Crystal & Symmetry & Functional & Result \\
\hline
Hf4GaSi & I422 & DFT-HSE06 & stiffness matrix element C33 272.5 GPa; stiffness matrix element C44 111.9 GPa; isotropic Poisson ratio (VRH) 0.211; longitudinal acoustic velocity (polycrystalline average) 4.774 km/s; polycrystalline transverse sound velocity 2.889 km/s; Debye temperature (elastic) 354.3 K \\
AlB2 & P6/mmm & DFT (LDA) & stiffness matrix element C33 426.1 GPa; isotropic Poisson ratio (VRH) 0.205; longitudinal acoustic velocity (polycrystalline average) 11.04 km/s; polycrystalline transverse sound velocity 6.728 km/s; Debye temperature (elastic) 1093 K \\
Ti6ZrMoC4 & R3m & DFT-PBEsol & stiffness matrix element C33 308.6 GPa; stiffness matrix element C44 50.65 GPa; isotropic Poisson ratio (VRH) 0.334; longitudinal acoustic velocity (polycrystalline average) 6.430 km/s; polycrystalline transverse sound velocity 3.212 km/s; Debye temperature (elastic) 453.5 K \\
SrMg7O8 & P3m1 & DFT-PBEsol & stiffness matrix element C33 130.3 GPa; stiffness matrix element C44 46.65 GPa; isotropic Poisson ratio (VRH) 0.343; longitudinal acoustic velocity (polycrystalline average) 7.095 km/s; polycrystalline transverse sound velocity 3.465 km/s; Debye temperature (elastic) 494.3 K \\
Zr3AgZn2 & P4/mmm & DFT-PBEsol & stiffness matrix element C33 131.6 GPa; stiffness matrix element C44 58.62 GPa; isotropic Poisson ratio (VRH) 0.384; longitudinal acoustic velocity (polycrystalline average) 4.516 km/s; polycrystalline transverse sound velocity 1.963 km/s; Debye temperature (elastic) 250.1 K \\
Ti3Ir2NiAl3 & P-62m & BEEF-vdW & stiffness matrix element C33 243.4 GPa; stiffness matrix element C44 97.50 GPa; isotropic Poisson ratio (VRH) 0.284; longitudinal acoustic velocity (polycrystalline average) 5.833 km/s; polycrystalline transverse sound velocity 3.201 km/s; Debye temperature (elastic) 431.1 K \\
Pt5Al & P4/mmm & DFT-HSE06 & stiffness matrix element C33 313.3 GPa; stiffness matrix element C44 71.89 GPa; isotropic Poisson ratio (VRH) 0.408; longitudinal acoustic velocity (polycrystalline average) 4.101 km/s; polycrystalline transverse sound velocity 1.616 km/s; Debye temperature (elastic) 222.0 K \\
NbCoIrSi2 & I-4m2 & DFT-PBEsol & stiffness matrix element C33 409.1 GPa; stiffness matrix element C44 75.00 GPa; isotropic Poisson ratio (VRH) 0.313; longitudinal acoustic velocity (polycrystalline average) 6.116 km/s; polycrystalline transverse sound velocity 3.193 km/s; Debye temperature (elastic) 444.3 K \\
BaMgAg2In & I-4m2 & DFT-PBEsol & stiffness matrix element C33 66.41 GPa; stiffness matrix element C44 20.85 GPa; unscreened plasma energy averaged over polarisation directions 4.788 eV; basal-plane Drude plasma energy ħω_p 5.188 eV; free-carrier plasma energy in the c direction 3.868 eV; direction-averaged ρλ 15.30 10⁻¹⁶ Ω m² \\
Sc4Zn3Mg & R-3m & DFT-PBEsol & stiffness matrix element C33 163.6 GPa; stiffness matrix element C44 33.94 GPa; isotropic Poisson ratio (VRH) 0.263; longitudinal acoustic velocity (polycrystalline average) 5.416 km/s; polycrystalline transverse sound velocity 3.073 km/s; Debye temperature (elastic) 381.6 K \\
BaNbCuAs2 & I-4m2 & DFT-PBEsol & stiffness matrix element C33 91.95 GPa; stiffness matrix element C44 32.16 GPa; unscreened plasma energy averaged over polarisation directions 2.791 eV; basal-plane Drude plasma energy ħω_p 3.157 eV; free-carrier plasma energy in the c direction 1.856 eV; direction-averaged ρλ 18.21 10⁻¹⁶ Ω m² \\
Zr3Sn2S5Se5 & P3m1 & rVV10 & stiffness matrix element C33 39.37 GPa; stiffness matrix element C44 8.91 GPa; isotropic Poisson ratio (VRH) 0.259 \\